- elementary step CH3CCHC* → CH3C* + CHC* on NiSi(111) with mixed Ni/Si termination: harmonic transition-state theory on RPBE//rev-vdW-DF2 lg(k_fwd/s⁻¹) at 200 °C -9.2, lg(k_fwd/s⁻¹) at 300 °C -5.3, lg(k_fwd/s⁻¹) at 400 °C -2.6, log10 kb (s⁻¹ per site, unit coverages) at 300 °C 1.8
- the gas-phase dissociative electron attachment e⁻ + COCl2 → ClCO + Cl⁻: PBE0-D3(BJ)//ωB97X-D3(BJ) (remark: not checked against measurements) reaction threshold energy from thermochemistry at 0 K -0.21 eV